Simulation summary

GGA-PBEsol run on hydroxylated α-cristobalite SiO₂(101) (single silanols, 4.9 OH/nm²), band of the Hf-O stretch of O bonded to Hf and Y (one mode per cell) at the reacting site after the step Y-O-H* + HfCl4 → Y-O-HfCl3* + HCl (earlier: YCp3 binds at O-H and loses Cp as CpH, then H2O replaces the grafted group's Cp with OH, releasing CpH (twice)), 1.6 nm² cell (remark: not checked against measurements; another conformer than in r2SCAN+rVV10; one OH had gained or lost an atom beforehand, which the equation doesn't show; the product may have lower forms; rough, from few k-points) finished: IR intensity per cell summed over both in-plane directions = 620 km/mol